Simulation summary

formula	symmetry	case	functional	hole deformation potential Ξh [eV]
Cd4SbP3	Pc	temperature: 600, bands: hse06, carriers: holes, doping: 19	strained cells' levels (r²SCAN, without spin-orbit coupling)	1.2
CdZnSb2	P21/c	-	strained cells' levels (r²SCAN, without spin-orbit coupling)	1.9